Ia-3 phase of In<sub>2</sub>O<sub>3</sub> with tungsten incorporated at 3.12% of its indium sites (9.5×10²⁰ dopants per cm³), periodically repeated neutral dopants, site with 6 O neighbors and point symmetry 2, r2SCAN lattice constants of the pristine host, no SOC
functional: TASK on r2SCAN geometries
remark: not checked against measurements; another form is close in energy, and other methods may prefer it
mean energy of the second-lowest majority-spin W d level in the conduction band (above the valence band edge): 4.44 eV
bottom of the second-lowest majority-spin W d level in the conduction band (above the valence band edge): 4.32 eV
top of the second-lowest majority-spin W d level in the conduction band (above the valence band edge): 4.58 eV
filling of the second-lowest majority-spin W d level in the conduction band: 0.0 %
share on W of the second-lowest majority-spin W d level in the conduction band: 57 %

Ia-3 In<sub>2</sub>O<sub>3</sub> containing 1.9×10²¹ W atoms/cm³ in place of 6.25% of the In atoms, periodically repeated neutral dopants, site with 6 O neighbors and point symmetry 2, r2SCAN lattice constants of the pristine host, no SOC
functional: r²SCAN
remark: not checked against measurements; another form is close in energy, and other methods may prefer it
mean energy of the second-lowest majority-spin W d level in the conduction band (above the valence band edge): 4.26 eV
bottom of the second-lowest majority-spin W d level in the conduction band (above the valence band edge): 4.09 eV
top of the second-lowest majority-spin W d level in the conduction band (above the valence band edge): 4.48 eV
filling of the second-lowest majority-spin W d level in the conduction band: 0.0 %
share on W of the second-lowest majority-spin W d level in the conduction band: 56 %